| formula | symmetry | system | functional | remark | result |
|---|---|---|---|---|---|
| ordered Zn₀.₅Hg₀.₅Te | P3m1, #156 | biaxial ε∥ = -1.5%, (112̄0) plane | r2SCAN meta-GGA | - | atomic volume 31.5 Å³/atom |
| CaSiAs₂ | I4̄2d, #122 | - | TPSS | - | hole conductivity effective mass (directional harmonic mean) 0.268 m_0 |
| AlCu₂Sr | R3̄m, #166 | - | MS0 | - | E_form -0.26 eV atom⁻¹ |
| SrCu4P2 | R-3m | - | PET-MAD-S 1.6 (machine-learned potential) | - | lowest zone-center optical phonon frequency (negative if imaginary) 75.09 1/cm |
| Zn3Ga3Si2TaO14 | P321 | - | DFT (PBEsol) | - | lowest zone-center optical phonon frequency (negative if imaginary) -109.0 1/cm; average high-frequency dielectric constant 4.098; static refractive index n(0) averaged over directions 2.024; ne − no 0.069 |
| V2TaSi2 | P4/mbm | - | MACE-MPA-0 (machine-learned potential) | - | elastic modulus C44 122.5 GPa; ν (Hill average) 0.257; vL (polycrystal) 6.551 km s⁻¹; polycrystalline transverse sound velocity 3.746 km s⁻¹; Debye temperature from elastic wave velocities 514.9 K |
| TaTiVO₆ | P4₂nm, #102 | - | MACE-MPA-0 (machine-learned potential) | - | atomic volume 11.3 Å³/atom |
| K2InBr5 | C2 | - | HSE06 hybrid DFT | - | calculated E_gap 3.96 eV |
| PdPt₂Ni | P4/mmm, #123 | - | DFT (PBEsol) | - | density of states within about 0.2 eV of the Fermi energy 1.397 states/eV per atom; average vF 3.195 10⁵ m/s; spin polarization near the Fermi level -23.72 %; Hill shear modulus 89.34 GPa; modulus of elasticity (Hill average) 239.0 GPa; elastic modulus C11 404.4 GPa |
| Ir6Zn3Al2Ga | Immm | +3.6% shear strain between [001] and [010] | r2SCAN meta-GGA | - | lowest zone-center optical phonon frequency (negative if imaginary) 84.17 1/cm |
| NaIrS2 | P-3m1 | - | PET-OMat-S (machine-learned potential) | - | K0 72 GPa |
| ZnRb₃F₆ | P1̄, #2 | - | DFT (PBEsol) | - | E_form -2.37 eV atom⁻¹ |
| Sc₂MnS₂Se₂ | P1, #1 | - | PBEsol+DMFT | - | calculated E_gap 2.31 eV |
| 2H-CuYO₂ | - | +1% biaxial (0001) strain at constant perpendicular cell length | r2SCAN meta-GGA | without LO-TO splitting | highest phonon wavenumber at q = 0 (without LO–TO splitting) 720 1/cm |
| Al₂GaPSb₂ | Imm2, #44 | - | sX-LDA | - | calculated minimum vertical band gap 0.903 eV |
| Au₅Y | F4̄3m, #216 | - | DFT (PBEsol) | - | E_form -0.46 eV atom⁻¹ |